First-principles data

* orthorhombic Si2N2O (space group Cmc2_1), sinoite structure, axes c < b < a, in tension along [001], other stresses relaxed: PBEsol true tensile stress σ at ε = 15% 40.5 GPa, true tensile stress σ at ε = 17.5% 44.4 GPa, true tensile stress σ at ε = 20% 46.5 GPa, true tensile stress σ at ε = 21% 46.6 GPa, true tensile stress σ at ε = 22.5% 46.3 GPa, true tensile stress σ at ε = 25% 43.4 GPa
* monoclinic ZrO2 (space group P2_1/c), pair made of gallium replacing zirconium and carbon replacing oxygen, in its lowest form at each charge: r2SCAN (remark: not checked against measurements) V_rel (q = -3, EF = VBM) 12.8 Å^3, trace of the relaxation volume tensor for q = -3, EF at the CBM 12.4 Å^3, rate of change of the formation energy with equibiaxial tensile strain in (001), charge -3, Fermi level at the top of the valence band -156 meV/%, strain derivative of the defect formation energy under uniaxial tension along [100], charge state -3, Fermi level at the VBM -205 meV/%
* (10-10) surface of AlN with one OH bonded to each outermost aluminum atom and one H to each outermost nitrogen atom, etch step *Al + *NH + HCl(g) + H2O(g) → *Al-Cl + *NH-H + H2O(g) (HCl splitting its H-Cl bond over Al and NH, with H2O as the proton's relay), 0.93 nm² cell: HSE06-D3(BJ)//r2SCAN+rVV10 (remark: not checked against measurements; a better way to the gas may need less; the surface is metastable, as it has a lower form) energy required to desorb the volatile reaction product 0.46 eV
* W (space group Im-3m), ordered alloy with Sn substituting for 1 of 16 W atoms, neutral W15Sn cell of symmetry Pm-3m, in tension along [100], other stresses relaxed: r2SCAN true tensile stress σ at ε = 1% 3.62 GPa, true tensile stress σ at ε = 2.5% 8.56 GPa, true tensile stress σ at ε = 5% 15.4 GPa, true tensile stress σ at ε = 7.5% 20.4 GPa, true tensile stress σ at ε = 10% 23.1 GPa, true tensile stress σ at ε = 12.5% 24.2 GPa
* monolayer MoS2, with one top S in 16 missing, etch step CHF3(g) → CHF2 (on 1 S) + F (on 2 Mo) (CHF3 breaking its C-F bond), 1.40 nm² cell: rev-vdW-DF2//r2SCAN+rVV10 (remark: not checked against measurements) relative energy of the most energetically favourable product found for the same dissociation (separated reactants taken as zero, bonding possibly unlike that in the equation) 0.82 eV
* amorphous In-Ga-Zn oxide (In:Ga:Zn = 4:2:3), metal with a share of the trapped electrons at an O vacancy holding one H (charge -1; with two electrons trapped on metals): LAK on r2SCAN geometries (remark: such values missed their lab check; a learned potential made the glass; most sites may ionize in a larger cell; most sites are probably less stable than at charge +1) mean absolute ⁶⁷Zn quadrupolar coupling constant C_Q over 5 sites where that atom is Zn 16.4 MHz, lower end of the range of ⁶⁷Zn C_Q magnitudes across 5 sites occupied by zinc 11.3 MHz, upper end of the range of ⁶⁷Zn C_Q magnitudes across 5 sites occupied by zinc 26.5 MHz, site-to-site variation in the absolute ⁶⁷Zn quadrupole coupling constant C_Q (1σ, 5 zinc sites) 5.9 MHz
* otherwise H-covered Si(001)-2×1, reaction Ge2H5* + H* → GeH2* + GeH4(g) (elimination from an adsorbed fragment; the group's GeH3 leaves with the other site's H, and its Ge atom bonds to that site) at the two atoms of one dimer (Si-Ge2H5 and Si-H), 2.36 nm² cell: HSE06-D3(BJ)//r2SCAN+rVV10 with a CCSD(T) cluster correction (remark: not checked against measurements; a higher saddle may lie on the way; other bonds change too; the saddle covers only part of the step) reverse barrier, largest rise from a minimum to a saddle 1.41 eV
* a-InGaZnO (In:Ga:Zn = 1:2:1), Ga atom (neighbours O at 1.85, 1.86 and 1.87 Å; H at 1.56 Å; nearest metal In at 3.12 Å; 1.56 Å from the defect) at interstitial H (charge -1; as H on metal; nearest metals Ga at 1.6 Å, Zn at 2.6 Å, Ga at 2.8 Å, Zn at 2.9 Å and In at 3.0 Å): HSE06 ΔSCF on r2SCAN geometries (remark: not checked against measurements; a learned potential made the glass; usually not the lowest form at this charge; includes a lasting rearrangement of the glass; without the cell's charged background, about 0.2 eV higher per unit of positive charge) XPS chemical shift ΔEb of the Ga 2p level relative to its mean in the defect-free film -0.64 eV